Calculated properties

VN in P-6m2, hexagonal, Mn_i diffusion
functional: r2SCAN meta-GGA
QB(Mn, TS) from Bader charge analysis: 0.66 e
m_Mn at the TS: 0.48 Bohr magnetons
saddle-point relaxation volume: 16.5 Å^3
closest Mn-V contact in the saddle-point configuration: 1.73 angstrom
closest Mn-N contact in the saddle-point configuration: 1.77 angstrom

Si(100)-(2×1):H with H–Si–Si–H dimers, Mn atom (in C5H5Mn; bonded to 5 C, and to Si of the surface) of the adsorbed product of the step Si-H* + MnCp2 → Si-Mn(C5H5)* + CpH, surface coverage 0.85 nm⁻²
functional: r2SCAN on r2SCAN+rVV10 geometries
remark: the product may have lower forms
ground-state QTAIM charge of Mn: 0.96 e
spin magnetic moment localised on the manganese site in the ground state (GS): 4.14 Bohr magnetons

NbSi2 in P6222, hexagonal, Mn_i diffusion
functional: r2SCAN meta-GGA
Q_Bader(Mn), lowest-energy state: -1.02 e
magnetic moment of Mn in the lowest-energy state: 0.84 Bohr magnetons
defect-induced volume change upon relaxation, lowest-energy state: 14.6 Å^3
minimum Mn-Si distance in the ground state: 2.14 angstrom
minimum Mn-Nb distance in the ground state: 2.67 angstrom

Os in P63/mmc, hexagonal, manganese diffusion by exchange with a vacancy, on the Os sublattice, in a pair with one Os vacancy
functional: r2SCAN meta-GGA
Q_Bader(Mn), lowest-energy state: 0.80 e
magnetic moment of Mn in the lowest-energy state: 3.02 Bohr magnetons
defect-induced volume change upon relaxation, lowest-energy state: -4.9 Å^3
minimum Mn-Os distance in the ground state: 2.65 angstrom

Pt in Fm-3m, cubic, Mn replacing Pt at the peak of the γ-surface path for a 1/6[11-2] displacement on (111)
functional: r2SCAN meta-GGA
net atomic charge of Mn from Bader analysis, site nearest the fault plane: 1.13 e
nearest-neighbour distance of Mn at the site closest to the fault plane: 2.743 angstrom
Bader charge of Mn far from the fault: 1.13 e
dNN(Mn) far from the fault: 2.752 angstrom
V_rel (far from the fault): -1.1 Å^3

Ni2Al3 in P-3m1, trigonal, manganese diffusion by exchange with a vacancy, on the Al sublattice, in a pair with one Al vacancy
functional: r2SCAN meta-GGA
Q_Bader(Mn), lowest-energy state: 0.49 e
magnetic moment of Mn in the lowest-energy state: 3.79 Bohr magnetons
defect-induced volume change upon relaxation, lowest-energy state: -3.5 Å^3
minimum Mn-Ni distance in the ground state: 2.47 angstrom
minimum Mn-Al distance in the ground state: 2.69 angstrom